{"formula": "Ag1 La2 Pd1 Zn4", "sg": "Amm2, #38", "xc": "r²SCAN", "unscreened Drude plasma frequency ħω_p [eV]": 3.69, "minimum unscreened plasma energy over polarizations [eV]": 3.01, "lowest plasmon excitation energy [eV]": 12.05, "LSPR quality factor −ε′/ε″ (λ = 633 nm)": 0.12, "solar-weighted absorptance of an optically thick sample [%]": 38, "daylight transmittance of a 10 nm film [%]": 24}
{"formula": "Ca2 Mg1 Pt2 Sn3", "sg": "Cm, #8", "xc": "r²SCAN", "elastic stiffness constant C44 [GPa]": 63.5, "elastic stiffness constant C55 [GPa]": 41.1, "elastic stiffness constant C66 [GPa]": 35.3, "elastic stiffness constant C15 [GPa]": 2.7, "elastic stiffness constant C25 [GPa]": 5.4, "elastic stiffness constant C35 [GPa]": 1.8}
{"formula": "Pt1 Rh1 Ta2", "sg": "P4/mmm, #123", "xc": "r²SCAN", "real part of the relative permittivity at 633 nm": 4.2, "imaginary dielectric function ε_2(633 nm)": 32}
{"formula": "Rh3Al", "sg": "I4/mmm", "xc": "r²SCAN", "average QTAIM atomic volume of Rh [Å3]": 16.4, "average QTAIM atomic volume of Al [Å3]": 5.6}
{"formula": "Sr2Ni2AsP", "sg": "P-6m2", "xc": "r²SCAN", "imaginary part of the interband dielectric function at 0.5 eV": 1.8, "imaginary part of the interband dielectric function at 0.75 eV": 30, "imaginary part of the interband dielectric function at 1 eV": 15, "imaginary part of the interband dielectric function at 1.25 eV": 11, "imaginary part of the interband dielectric function at 1.5 eV": 8.5, "imaginary part of the interband dielectric function at 2 eV": 6.1}
{"formula": "Bi2 Cs2 Gd2 S1", "sg": "I4/mmm, #139", "xc": "r2SCAN+rVV10", "imaginary part of the interband dielectric function at 0.5 eV": 1.1, "imaginary part of the interband dielectric function at 0.75 eV": 1.4, "imaginary part of the interband dielectric function at 1 eV": 2.4, "imaginary part of the interband dielectric function at 1.25 eV": 4.8, "imaginary part of the interband dielectric function at 1.5 eV": 5.7, "imaginary part of the interband dielectric function at 2 eV": 5.2}
{"formula": "Hf1 Sc1 Zn1", "sg": "I4mm, #107", "xc": "r²SCAN", "imaginary part of the interband dielectric function at 3 eV": 16, "imaginary part of the interband dielectric function at 5 eV": 8.2}
{"formula": "Pt2 Sn1 Y2", "sg": "P4/mbm, #127", "xc": "r²SCAN", "calculated E_gap with SO coupling [eV]": 0.00}
{"formula": "La2YSb3", "sg": "P-3m1", "xc": "r2SCAN+rVV10", "imaginary part of the interband dielectric function at 0.5 eV": 1.2, "imaginary part of the interband dielectric function at 0.75 eV": 9.3, "imaginary part of the interband dielectric function at 1 eV": 12, "imaginary part of the interband dielectric function at 1.25 eV": 14, "imaginary part of the interband dielectric function at 1.5 eV": 12, "imaginary part of the interband dielectric function at 2 eV": 10}
{"formula": "Al1 Rh1 Si2 Sr1", "sg": "I-4m2, #119", "xc": "r²SCAN", "imaginary part of the interband dielectric function at 0.5 eV": 27, "imaginary part of the interband dielectric function at 0.75 eV": 23, "imaginary part of the interband dielectric function at 1 eV": 23, "imaginary part of the interband dielectric function at 1.25 eV": 20, "imaginary part of the interband dielectric function at 1.5 eV": 15, "imaginary part of the interband dielectric function at 2 eV": 18}
{"formula": "Cu4AgIn", "sg": "F-43m", "xc": "r²SCAN", "atomic volume [Å3/atom]": 14}
{"formula": "Au1 Ca5 Sn4", "sg": "P4/mmm, #123", "xc": "r²SCAN", "average QTAIM atomic volume of Ca [Å3]": 14.9, "average QTAIM atomic volume of Au [Å3]": 33.2, "average QTAIM atomic volume of Sn [Å3]": 40.5}